Computed values

1. SnZrSe4, ultrathin sheet, fixed TiSnSe4 cell: DFT (PBEsol) average DOS within approximately ±0.2 eV of the Fermi level 0.186 states/eV per atom
2. tetragonal CuLiH2 (space group P4/mmm, no. 123): PET-MAD-S 1.6 (machine-learned potential) average volume per atom 7 Å^3/atom
3. cubic Si4Ge3C (space group P-43m, no. 215), +3% isotropic strain within the (111) plane: LDA+SOC average DOS within approximately ±0.2 eV of the Fermi level 0.080 states/eV per atom
4. B2 nickel beryllide: MACE-MPA-0 (machine-learned potential) longitudinal sound speed in the polycrystalline material 6.763 km/s, S-wave velocity of the polycrystalline material 3.762 km/s, Debye temperature (elastic) 600.1 K
5. PdTi3Ge2Si2 (space group Pm): SevenNet-0 (machine-learned potential) (remark: doubtful: it relaxed to a cell whose proportions differ from the given one's by over 8%) lowest Γ-point phonon frequency excluding acoustic modes (imaginary reported as negative) 100.3 1/cm
6. rhombohedral Ge5SiN8 (space group R-3m, no. 166), -1% isotropic strain within the (10-10) plane: DFT (PBEsol) average volume per atom 10 Å^3/atom
7. cubic Co2CaS4 (space group Fd-3m, no. 227): DFT (PBEsol) calculated E_gap 0.8 eV
8. trigonal In2Al4As4BiP (space group P3m1, no. 156), external pressure of 4.5 GPa: r2SCAN+SOC average DOS within approximately ±0.4 eV of the Fermi level 0.120 states/eV per atom